DFT results

Y6SnSe2S3 (C2/m) by r²SCAN → ⟨q_Bader⟩(Y) 1.71 e, ⟨q_Bader⟩(Sn) -1.94 e, ⟨q_Bader⟩(Se) -1.55 e, ⟨q_Bader⟩(S) -1.75 e
intermetallic Y3CoNi2 (P4/mmm) by r²SCAN → mean atomic volume 19 Å3/atom